Relaxed structures from a DFT study of the aqueous cleavage of the Si-N bond of Si(NHSiH3)F2-NHSiH3 (a cluster model of silicon nitride) by H3PO4; 3 further explicit waters

They can include metastable forms and fragments. Learned potentials proposed many of the starting structures.

An intermediate (2 F, 17 H, 2 N, 7 O, 1 P and 3 Si atoms, singlet), relaxed in B3LYP-D4 in a continuum of water:
32
pbc="F F F"
F -2.338 1.278 -2.081
Si -1.328 0.396 -1.051
F -1.223 -0.832 -2.157
N -0.064 1.577 -1.166
Si -0.267 3.178 -1.826
N -2.498 0.24 0.189
Si -2.48 -0.654 1.671
O 1.974 -1.723 -0.835
P 0.629 -1.968 -0.102
O 0.934 -2.675 1.222
O -0.229 -3.037 -0.878
O -0.15 -0.671 0.064
O 2.37 -1.488 2.864
O 1.305 0.867 2.13
O 1.978 0.099 -2.615
H 0.665 1.515 -0.456
H -1.393 3.933 -1.22
H 0.992 3.912 -1.537
H -0.465 3.135 -3.294
H -3.37 0.733 -0.002
H -2.279 -2.111 1.472
H -3.816 -0.455 2.291
H -1.454 -0.183 2.634
H 2.011 -0.99 -1.567
H 1.564 -2.191 1.936
H -0.75 -2.648 -1.609
H 2.044 -0.555 2.741
H 2.141 -1.735 3.775
H 0.693 0.436 1.503
H 0.728 1.293 2.783
H 1.282 0.707 -2.266
H 2.797 0.619 -2.615
